compound & space group & case & method & remark & result \\
\hline
ordered Al$_{0.5}$Ga$_{0.5}$ & Pnma & - & r2SCAN meta-GGA & doubtful & N(E) within ~0.2 eV of E$_F$ 0.307 states/eV per atom \\
ordered Sn$_{0.1}$Ge$_{0.9}$ & Imm2 & uniaxial [001] strain of +1.6% & r2SCAN meta-GGA & - & N(E) within ~0.2 eV of E$_F$ 0.013 states/eV per atom \\
Ta$_2$MoRu$_3$Si$_3$ & Amm2 & - & DFT (PBEsol) & - & N(E) within ~0.2 eV of E$_F$ 0.668 states/eV per atom \\
CuIn$_2$Te$_4$ & I$\bar{4}$ & under biaxial strain of -1% in the (100) plane & DFT (PBEsol) & - & N(E) within ~0.2 eV of E$_F$ 0.509 states/eV per atom; E$_{strain}$ 0.859 meV/atom; average in-plane normal stress (+ tensile, − compressive) -0.367 GPa \\
Fe$_2$Co$_3$Mn$_3$ & R$\bar{3}$m & - & DFT (PBEsol) & - & N(E) within ~0.2 eV of E$_F$ 1.434 states/eV per atom; spin polarization P close to the Fermi level 26.46 %; largest on-site spin moment 2.392 Bohr magnetons \\
MnAuZn$_2$ & P4/mmm & - & r2SCAN+rVV10 & - & N(E) within ~0.2 eV of E$_F$ 0.490 states/eV per atom; ⟨v$_F$⟩ 5.500 10⁵ m/s; spin polarization P close to the Fermi level -27.64 %; largest on-site spin moment 3.325 Bohr magnetons \\
AuCu3-type YSn3 & Pm-3m & -3.6% uniaxial strain along [111] & optB88-vdW & doubtful & N(E) within ~0.2 eV of E$_F$ 0.520 states/eV per atom \\
Ag5CuIn2 & Pm & - & DFT-LDA & - & N(E) within ~0.2 eV of E$_F$ 0.317 states/eV per atom \\
Sr$_2$TiCrTe$_6$ & P$\bar{3}$m1 & - & RPBE & - & N(E) within ~0.2 eV of E$_F$ 0.567 states/eV per atom; spin polarization P close to the Fermi level 9.19 %; largest on-site spin moment 2.548 Bohr magnetons \\
Cu$_4$MgGa & P$\bar{6}$m2 & under 10 GPa & r2SCAN meta-GGA & - & N(E) within ~0.2 eV of E$_F$ 0.204 states/eV per atom \\
GaAlO$_3$ & Pm$\bar{3}$m & - & DFT-LDA & - & N(E) within ~0.2 eV of E$_F$ 0.400 states/eV per atom \\
AlCu & R$\bar{3}$m & uniaxial [0001] strain of +1.2% & DFT (PBEsol) & - & N(E) within ~0.2 eV of E$_F$ 0.304 states/eV per atom; ⟨v$_F$⟩ 9.505 10⁵ m/s; E$_{strain}$ 1.295 meV/atom; axial stress under uniaxial loading (tensile positive) 2.736 GPa \\
InVP2Br2 & P-6m2, hexagonal & - & vdW-DF-cx & - & N(E) within ~0.2 eV of E$_F$ 0.588 states/eV per atom \\
LaIn$_3$ & Pm$\bar{3}$m & - & r2SCAN meta-GGA & - & N(E) within ~0.2 eV of E$_F$ 0.499 states/eV per atom \\
VGeSi & Fdd2 & uniaxial [100] strain of -0.75% & DFT (PBEsol) & - & N(E) within ~0.2 eV of E$_F$ 0.592 states/eV per atom; E$_{strain}$ 0.728 meV/atom; axial stress under uniaxial loading (tensile positive) -2.322 GPa \\
LaPd$_2$Ge$_2$ & I4/mmm & under 8 GPa & DFT (PBEsol) & - & N(E) within ~0.2 eV of E$_F$ 0.535 states/eV per atom \\